{"compound": "tetragonal Ag4 Cu3", "space_group": "I4mm, no. 107", "system": "neutral O_i, supercell size: 35 atoms", "method": "DFT-HSE06", "density of states within about 0.4 eV of the Fermi level [states/eV per atom]": 0.209}
{"compound": "rhombohedral ordered Hf2Al0.25Ga0.75N", "space_group": "R-3m, no. 166", "method": "SCAN+rVV10", "remark": "doubtful: it includes the strain energy of another functional's geometry", "energy of mixing from Hf2GaN and Hf2AlN in the R-3m structure [meV/atom]": 1.075}
{"compound": "YScCu", "space_group": "P4/nmm", "system": "(101) surface, 11.1 Å film", "method": "PET-OMAD-S (machine-learned potential)", "surface energy [J/m²]": 1.22}
{"compound": "chalcopyrite copper gallium disulfide", "system": "C_S, on 1 of 16 sublattice sites", "method": "DFT-PBEsol", "remark": "doubtful", "net spin moment of the cell [μB]": 0.125, "largest spin moment on one atom [μB]": 0.035}
{"compound": "rhombohedral Ba1 Ge1 Ni2 (11-20) surface", "space_group": "R-3m, no. 166", "system": "film thickness 8.2 Å", "method": "DFT-r2SCAN", "remark": "doubtful", "density of states within about 0.2 eV of the Fermi level [states/eV per atom]": 0.785}
{"compound": "Cd1 In1 P1 Se1", "system": "film with its surfaces parallel to the (11-20) planes, thickness ≈ 8 Å, indices referred to the ordered cell", "method": "DFT-HSE06", "electron affinity [eV]": 3.82}
{"compound": "monoclinic beryllium diphosphide", "space_group": "C2/c, no. 15", "method": "DFT-HSE06", "calculated band gap [eV]": 1.55}
{"compound": "1T-hafnium(IV) telluride", "system": "Mg_Hf, on 1 of 9 sublattice sites", "method": "DFT-HSE06", "remark": "doubtful: it includes the strain energy of another functional's geometry", "substitution energy [eV]": 2.06}
{"compound": "tetragonal ordered Mg0.25Cd0.25Zn0.5Te", "space_group": "I-4, no. 82", "system": "neutral v_Cd, 40-atom supercell, referenced to the pure elements", "method": "DFT-r2SCAN", "remark": "doubtful", "formation energy [eV]": 3.01}
{"compound": "tetragonal Al1 Sn1 Ti2", "space_group": "P4/mmm, no. 123", "system": "neutral Al_Sn, 32-atom supercell, referenced to the pure elements", "method": "DFT (LDA)", "remark": "doubtful: it includes the strain energy of another functional's geometry", "formation energy [eV]": -0.10}
{"compound": "In4Ga3Sb7", "space_group": "Cm", "system": "Zn substituting for In (site 1 of 4), 1 in 12", "method": "DFT-r2SCAN", "substitution energy [eV]": 0.35}
{"compound": "HfGa7", "space_group": "Fm-3m", "method": "DFT-PBEsol", "density of states within about 0.4 eV of the Fermi level [states/eV per atom]": 0.462}
{"compound": "Sn2SSe3", "space_group": "Pmn21", "method": "rev-vdW-DF2", "formation energy [eV per atom]": -0.37}
{"compound": "4H-gallium(II) selenide", "system": "Al_Ga (site 2 of 4), on 1 of 24 sublattice sites", "method": "r2SCAN+D3(BJ)", "lattice constant a [Å]": 3.754, "lattice constant c [Å]": 32.22, "mean distance from the doped site to its 4 nearest neighbours [Å]": 2.437, "change in volume per atom [%]": 0.049}
{"compound": "HgPH3", "space_group": "P21/m", "system": "sheet, 3 layers", "method": "DFT-HSE06", "calculated band gap [eV]": 2.35}
{"compound": "VSn2S4Se2", "space_group": "C2/m", "system": "sheet, 2 layers", "method": "BEEF-vdW", "largest spin moment on one atom [μB]": 1.107}
{"compound": "trigonal Hf1 N4 Ta1 Zr2", "space_group": "P3m1, no. 156", "system": "neutral v_Zr (site 2 of 2), 32-atom supercell, referenced to the pure elements", "method": "DFT-PBEsol", "formation energy [eV]": 3.99}
{"compound": "monoclinic ordered CdS0.2Se0.2Te0.6", "space_group": "Cm, no. 8", "method": "PET-OMat-S (machine-learned potential)", "lowest optical phonon at the zone centre (negative if imaginary) [cm⁻¹]": 29.87}
{"compound": "thortveitite-type Sc2Ge2O7", "space_group": "C2/m", "system": "Re substituting for Ge, 1 in 6", "method": "DFT-HSE06", "remark": "doubtful: two programs disagree under PBEsol", "largest spin moment on one atom [μB]": 0.526}
{"compound": "tetragonal Co1 Hf1 Ru1 Sc1", "space_group": "P4mm, no. 99", "system": "Zr_Hf, on 1 of 8 sublattice sites", "method": "DFT-PBEsol", "density of states within about 0.4 eV of the Fermi level [states/eV per atom]": 0.456, "largest spin moment on one atom [μB]": 0.000}
{"compound": "tetragonal Cu1 Rh2 Zr1", "space_group": "P4/mmm, no. 123", "system": "neutral v_Rh, supercell size: 32 atoms", "method": "DFT-PBEsol", "remark": "doubtful", "density of states within about 0.4 eV of the Fermi level [states/eV per atom]": 0.732}
{"compound": "monoclinic Co6 Cu1", "space_group": "C2/m, no. 12", "method": "DFT-r2SCAN", "density of states within about 0.4 eV of the Fermi level [states/eV per atom]": 0.743, "spin polarisation near the Fermi level [%]": -63.67, "largest spin moment on one atom [μB]": 1.929}
{"compound": "monoclinic Si4 Ti2 V3", "space_group": "P21/c, no. 14", "method": "PET-OMat-S (machine-learned potential)", "bulk modulus [GPa]": 169}
{"compound": "NiAs-type magnesium selenide (10-10) surface", "system": "film thickness 10.0 Å", "method": "DFT (LDA)", "electron affinity [eV]": 4.33}